Formula  Space group  System  Functional  Remark  Ballistic-limit G/W (chemical potential shift Δμ = -0.2 eV) [G₀/nm]  Ballistic-limit G/W (chemical potential shift Δμ = -0.1 eV) [G₀/nm]  Ballistic-limit G/W (chemical potential shift Δμ = +0.1 eV) [G₀/nm]  Ballistic-limit G/W (chemical potential shift Δμ = +0.2 eV) [G₀/nm]
ZrN  Fm-3m  free-standing 1.19 nm thick (111) film, 9 atomic layers, both faces Zr-terminated, 300 K, current along [1-21]  PBEsol on rescaled r²SCAN geometries  not checked against measurements  12.0  11.3  9.78  10.1